{"formula": "Ru5Ir", "sg": "Cmmm, #65", "case": "under 6 GPa pressure", "xc": "DFT-PBEsol", "D(E) averaged from about 0.2 eV below to about 0.2 eV above EF [states/eV per atom]": 0.947}
{"formula": "MnCo2Al", "sg": "Fm-3m", "xc": "hybrid DFT (HSE06)", "D(E) averaged from about 0.2 eV below to about 0.2 eV above EF [states/eV per atom]": 0.427, "spin polarization near EF [%]": -39.00, "maximum spin magnetic moment on a single atom [μ_B]": 3.956}
{"formula": "SrHg2Ga2", "sg": "P4/nmm", "case": "-1% biaxial strain in the (110) plane", "xc": "BEEF-vdW", "remark": "doubtful", "D(E) averaged from about 0.2 eV below to about 0.2 eV above EF [states/eV per atom]": 0.353}
{"formula": "GaTi2N", "sg": "P6_3/mmc, #194", "case": "uniaxially strained by +2.25% along [0001]", "xc": "DFT-PBEsol", "D(E) averaged from about 0.2 eV below to about 0.2 eV above EF [states/eV per atom]": 0.406, "energy difference ΔE with respect to the unstrained lattice [meV per atom]": 4.743, "longitudinal stress in uniaxial tension (+) or compression (−) [GPa]": 5.408}
{"formula": "Au4Pt2Ca", "sg": "I4/mmm, #139", "case": "uniaxially strained by +1.2% along [110]", "xc": "DFT (r2SCAN)", "D(E) averaged from about 0.2 eV below to about 0.2 eV above EF [states/eV per atom]": 0.383, "energy difference ΔE with respect to the unstrained lattice [meV per atom]": 1.335, "longitudinal stress in uniaxial tension (+) or compression (−) [GPa]": 1.794}
{"formula": "In3GaAs3Sb", "sg": "P4/mmm", "xc": "DFT (r2SCAN)", "D(E) averaged from about 0.2 eV below to about 0.2 eV above EF [states/eV per atom]": 0.505}
{"formula": "Co5Ge", "sg": "P-3m1, #164", "case": "under 2.5 GPa pressure", "xc": "DFT (r2SCAN)", "D(E) averaged from about 0.2 eV below to about 0.2 eV above EF [states/eV per atom]": 0.897, "spin polarization near EF [%]": -66.66, "maximum spin magnetic moment on a single atom [μ_B]": 2.065}
{"formula": "A15 V3Pd", "sg": "Pm-3n", "case": "+3.38% shear strain between [001] and [110]", "xc": "r2SCAN+D3(BJ)", "D(E) averaged from about 0.2 eV below to about 0.2 eV above EF [states/eV per atom]": 1.480, "energy difference ΔE with respect to the unstrained lattice [meV per atom]": 3.354, "σ_shear [GPa]": 2.435}
{"formula": "ScYSe", "sg": "P4/nmm, #129", "xc": "SG4", "D(E) averaged from about 0.2 eV below to about 0.2 eV above EF [states/eV per atom]": 0.797, "arithmetic mean of the Voigt and Reuss shear moduli [GPa]": 49.24, "VRH-averaged elastic modulus E [GPa]": 122.5, "C11 [GPa]": 125.2, "C12 [GPa]": 73.97, "C13 [GPa]": 42.81}
{"formula": "Cu3Ti-type SnCu3", "xc": "MS-B86bl", "D(E) averaged from about 0.2 eV below to about 0.2 eV above EF [states/eV per atom]": 0.267}
{"formula": "PbCd4Te5", "sg": "I4/mmm", "xc": "EV93", "remark": "doubtful", "D(E) averaged from about 0.2 eV below to about 0.2 eV above EF [states/eV per atom]": 0.336}
{"formula": "Pd2MgCaSi2", "sg": "P-3m1, #164", "xc": "DFT (LDA)", "D(E) averaged from about 0.2 eV below to about 0.2 eV above EF [states/eV per atom]": 0.420}
{"formula": "Ag4HfSc5", "sg": "P4/mmm, #123", "xc": "DFT (r2SCAN)", "D(E) averaged from about 0.2 eV below to about 0.2 eV above EF [states/eV per atom]": 0.823, "arithmetic mean of the Voigt and Reuss shear moduli [GPa]": 37.66, "VRH-averaged elastic modulus E [GPa]": 98.62, "C11 [GPa]": 128.5, "C12 [GPa]": 61.05, "C13 [GPa]": 70.46}
{"formula": "NiPt2Fe", "sg": "P4/mmm, #123", "case": "applied [110]–[001] shear of +6.75%", "xc": "DFT (r2SCAN)", "D(E) averaged from about 0.2 eV below to about 0.2 eV above EF [states/eV per atom]": 0.566, "mean Fermi velocity ⟨vF⟩ [10⁵ m/s]": 4.432, "spin polarization near EF [%]": -52.05, "maximum spin magnetic moment on a single atom [μ_B]": 3.487, "energy difference ΔE with respect to the unstrained lattice [meV per atom]": 24.25, "σ_shear [GPa]": 8.462}
{"formula": "Co3WSi5", "sg": "I-4m2, #119", "case": "+1.6% biaxial strain parallel to (001)", "xc": "r2SCAN+rVV10", "D(E) averaged from about 0.2 eV below to about 0.2 eV above EF [states/eV per atom]": 0.263, "energy difference ΔE with respect to the unstrained lattice [meV per atom]": 6.438, "mean biaxial stress (tension positive) [GPa]": 5.058}
{"formula": "Heusler-type trimanganese silicide", "measured": "ordered moment 1.7 μB (DO3, for Mn, B site, neutron diffraction)", "xc": "DFT-PBEsol", "remark": "doubtful", "D(E) averaged from about 0.2 eV below to about 0.2 eV above EF [states/eV per atom]": 0.986, "mean Fermi velocity ⟨vF⟩ [10⁵ m/s]": 1.806, "spin polarization near EF [%]": 73.30, "maximum spin magnetic moment on a single atom [μ_B]": 2.238}